cesium sodium hafnium fluoride (CsNaHfF6) (space group No. 163) was studied in r2SCAN shifted to the HSE06 gap, where its long-wavelength limit of the optical refractive index n∞ equals 1.39, its optical dielectric constant equals 1.94, its real part of the complex refractive index at 589 nm equals 1.40, its Δn(λ → ∞) equals 0.002, its birefringence Δn at 589 nm equals 0.002 and its Abbe no. equals 86. Within r2SCAN+rVV10, sodium bismuth scandium selenide (Na3Bi2ScSe6) (space group No. 12) is found to have a ΔEf of -1.18 eV per atom. GaGe2Sb (space group No. 122) was studied in r2SCAN+rVV10, where its B/G equals 1.50, its longitudinal wave velocity equals 4.57 km/s, its vt equals 2.71 km/s, its mean acoustic wave velocity equals 3.01 km/s, its Debye temperature (ΘD) equals 303 K and its amorphous limit of the lattice thermal conductivity equals 0.64 W/(m·K). Within r2SCAN, intermetallic TaNbMoCr (space group No. 216) is found to have a mean Bader effective charge QB of Ta of 0.35 e, a mean Bader effective charge QB of Nb of 0.56 e, a mean Bader effective charge QB of Mo of -0.78 e and a mean Bader effective charge QB of Cr of -0.13 e. Within r2SCAN, CaIn5 (space group Immm) is found to have a Fermi-level DOS projected onto Ca 3d orbitals (per eV per Ca atom) of 0.38, a Fermi-level DOS projected onto In 5s orbitals (per eV per In atom) of 0.084 and a Fermi-level DOS projected onto In 5p orbitals (per eV per In atom) of 0.33. Within r2SCAN, MnNi2Ir (space group I-4m2) is found to have an unscreened Drude ħω_p of 3.50 eV, an unscreened plasma energy (minimum over polarisation directions) of 2.71 eV, a lowest volume plasmon energy Ep of 23.11 eV, a quasi-static Q_LSPR (−ε1/ε2) at 633 nm of 0.00, a percentage of solar radiation absorbed by an opaque slab of 32 % and a fraction of daylight transmitted by a 10-nm-thick film of 12 %. lanthanum aluminum oxide (La3AlO) (space group No. 221) was studied in r2SCAN+rVV10, where its volume-normalized absorption cross section of a small nanosphere in water (400–700 nm) equals 22 μm²/μm³ and its volume-normalized absorption cross section of a small nanosphere in water (700–1350 nm) equals 4.8 μm²/μm³. lanthanum ditelluride (space group No. 71) was studied in r2SCAN+rVV10, where its La-site Vzz equals -2.12 ×10²¹ V/m², its quadrupole asymmetry parameter for lanthanum equals 0.80, its size of the La NMR quadrupolar coupling CQ equals 10.6 MHz and its maximum lanthanum nuclear quadrupole resonance (NQR) frequency equals 2.11 MHz. scandium iridium oxide (ScIr2O6) (space group No. 162) was studied in r2SCAN, where its Ir-projected spin moment magnitude from a calculation with spin-orbit coupling equals 0.48 μB and its O-projected spin moment magnitude from a calculation with spin-orbit coupling equals 0.11 μB. Within r2SCAN+U, leningradite V2Cu3PbO8Cl2 is found to have a Weiss constant θ of -23 K. rubidium protactinium iridium oxide (Rb2PaIr3O12) (space group No. 166) was studied in HSE06, where its calculated band gap Eg equals 0.73 eV. SrCa4(PO4)3F (space group P63) was studied in r2SCAN, where its calculated direct gap Eg^dir equals 6.43 eV.